| formula | symmetry | case | method | remark | E_surf [J/m²] |
|---|---|---|---|---|---|
| Co20B7 (103) surface | I4 | - | r2SCAN meta-GGA | - | 2.70 |
| Li4Zn3S5 (103) surface | I-4m2 | - | r2SCAN meta-GGA | - | 0.50 |
| chalcopyrite cadmium tin phosphide (110) surface | I-42d | - | r2SCAN meta-GGA | - | 0.70 |
| Sc2GeTe (10-14) surface | R-3m | - | r2SCAN meta-GGA | - | 0.66 |
| CrO(PO4) | P4/n | (001) surface plane | r2SCAN meta-GGA | - | 0.04 |
| Ti3N (20-23) surface | P63/mmc | - | r2SCAN meta-GGA | - | 2.23 |
| Ra6AgS5 | Cmcm | (010) surface | r2SCAN+rVV10 | - | 0.32 |
| scandium disilicate (Sc2Si2O7) | P43212 | (001) surface plane | r2SCAN meta-GGA | - | 1.30 |
| Y2Po2O7 (211) surface | Fd-3m | - | r2SCAN meta-GGA | perhaps lowered by a distortion | 0.66 |
| B4As3P (210) surface | Pmn21 | - | r2SCAN meta-GGA | - | 1.32 |
| BaSrMg4N4 (01-12) surface | P-3m1 | - | r2SCAN meta-GGA | - | 0.70 |
| CaY2Ir2GeSi2 (041) surface | Cmcm | - | r2SCAN meta-GGA | - | 1.17 |
| Ti6Ru6OsAl (10-10) surface | R-3 | - | r2SCAN meta-GGA | - | 2.96 |
| CaY3MgInSe8 (111) surface | Pmc21 | - | r2SCAN+rVV10 | - | 0.67 |
| B4AsP3 | I-42m | (100) surface | r2SCAN meta-GGA | - | 2.08 |
| WRe3C2 (10-12) surface | P-6m2 | - | r2SCAN meta-GGA | - | 3.85 |